Simulation summary

crystal  case  method  remark  initial-state Hf 4f binding-energy shift from the perfect crystal (one atom 3.0 Å from the defect's centre, the lower in value of 2 sorts there) [eV]  initial-state Hf 4f binding-energy shift from the perfect crystal (one atom 3.0 Å from the defect's centre, the higher in value of 2 sorts there) [eV]  initial-state Hf 4f binding-energy shift from the perfect crystal (one atom 3.3 Å from the defect's centre) [eV]  initial-state Hf 4f binding-energy shift from the perfect crystal (one atom 4.1 Å from the defect's centre) [eV]
m-HfO2  C–Sc complex (C(O)–Sc(Hf)), q = +3, 3-fold coordinated O site, host O–Hf bond lengths 2.04–2.14 Å  r2SCAN  such values missed their lab check, which had only other elements  0.47  0.68  1.07  0.88